Q: What does r²SCAN+U shifted to the HSE06 gap give for orthorhombic O5PW in P212121?
A: The refractive index at long wavelengths is 2.05, the electronic permittivity is 4.22, the refractive index at 589 nm is 2.63, the birefringence at long wavelengths is 0.258, the birefringence at 589 nm is 0.813 and the onset of direct absorption at 1 per μm is 2.07 eV.

Q: What does r²SCAN shifted to the HSE06 gap give for orthorhombic platinum vanadium sulfide Pt3V2S8 in Pbam?
A: The refractive index at long wavelengths is 3.79, the electronic permittivity is 14.4, the refractive index at 589 nm is 3.85, the birefringence at long wavelengths is 0.325, the birefringence at 589 nm is 0.404 and the onset of direct absorption at 1 per μm is 1.02 eV.